- CoSi2(110) on a RbSmO2(10-14) substrate, coincidence cell 3: r2SCAN+rVV10 shortest distance across 1.67 Å, interface dipole 2.70 eV
- LaPb3(100) on a cubic C(100) substrate: r2SCAN+rVV10 shortest distance across 2.56 Å, interface dipole -2.53 eV
- MnPt(110) on a TiO2(112) (I4_1/amd) substrate: r2SCAN+rVV10 shortest distance across 1.87 Å, interface dipole -0.984 eV
- MnAl(201) on a CaMg2Bi2(10-11) substrate: r2SCAN+rVV10 shortest distance across 2.71 Å, interface dipole 1.01 eV
- Im-3m Ta(110) on F-43m ZnTe(110): r2SCAN+rVV10 shortest distance across 2.65 Å, interface dipole 0.905 eV
- Sc5Ge3(10-11) on a SnS(100) substrate: r2SCAN+rVV10 shortest distance across 2.53 Å, interface dipole -0.177 eV
- LaH2(110) on a GaSe(0001) (P6_3/mmc) substrate: r2SCAN+rVV10 shortest distance across 3.04 Å, interface dipole -2.01 eV
- PtTe(0001) on a CaZn2As2(0001) substrate: r2SCAN+rVV10 shortest distance across 2.70 Å, interface dipole 0.158 eV
- Ac(111) on a WS2(0001) substrate: r2SCAN+rVV10 shortest distance across 2.97 Å, interface dipole -1.37 eV
- CoSi2(111) on a ScAl3N4(010) [wurtzite (11-20)] substrate: r2SCAN+rVV10 shortest distance across 1.69 Å, interface dipole 2.34 eV
- Fm-3m Ag(111) on P63/mmc GaS(0001): r2SCAN+rVV10 shortest distance across 2.71 Å, interface dipole 0.313 eV
- Fm-3m Pt(100) on I4/mmm Ba3In2O6(001): r2SCAN+rVV10 shortest distance across 2.10 Å, interface dipole 2.81 eV
- Pm-3m LaZn(110) on R-3m Bi2Te3(0001): r2SCAN+rVV10 shortest distance across 2.75 Å, interface dipole -1.17 eV
- MoP(10-10) on an AlAs(110) substrate: r2SCAN+rVV10 shortest distance across 2.34 Å, interface dipole 0.900 eV
- Ag(111) on a NaLuS2(0001) substrate: r2SCAN+rVV10 shortest distance across 2.90 Å, interface dipole 1.60 eV
- Er(0001) on a PbSe(100) substrate: r2SCAN+rVV10 shortest distance across 2.80 Å, interface dipole -1.07 eV
- SrAg5(0001) on a ZnGa2O4(111) substrate: r2SCAN+rVV10 shortest distance across 2.31 Å, interface dipole 0.849 eV
- ScSi(111) on a LuNiSb(110) substrate: r2SCAN+rVV10 shortest distance across 2.24 Å, interface dipole 0.449 eV
- Im-3m Nb(110) on Amm2 BaTiO3(010): r2SCAN+rVV10 shortest distance across 2.10 Å, interface dipole 1.11 eV
- ZnFe2O4(100) on a Ba2BiSbO6(01-12) substrate, coincidence cell 2: r2SCAN+rVV10 shortest distance across 1.89 Å
- ScPt3(110) on a GdScO3(001) substrate: r2SCAN+rVV10 shortest distance across 1.96 Å, interface dipole -0.312 eV
- Fm-3m TiC(100) on Cmce LaOS(201): r2SCAN+rVV10 shortest distance across 1.79 Å, interface dipole 0.0871 eV
- Ni5Ge3(100) on a BP(110) substrate, coincidence cell 4: r2SCAN+rVV10 shortest distance across 2.02 Å, interface dipole -0.513 eV
- Ag(111) on a B(10-11) substrate: r2SCAN+rVV10 shortest distance across 2.30 Å, interface dipole -0.391 eV